Y4AgIn in P4/mmm; PET-OMat-S (machine-learned potential); formation energy per atom: -0.28 eV atom⁻¹
Sc5Te8 in C2/m, neutral Te vacancy (site 2 of 3), 26-atom cell; r2SCAN; density of states N(E) averaged over approximately E<sub>F</sub> ± 0.4 eV: 0.039 states/eV per atom
tetragonal gallium tantalate in No. 109; LDA; harmonic average of the effective mass of holes over crystal directions: 1.909 m0
tetragonal TiPd<sub>4</sub>Ni<sub>3</sub>Ge<sub>4</sub> in No. 111, (001) slab, slab thickness = 19.2 Å; HSE06; magnetic moment per atom: 0.20 Bohr magnetons per atom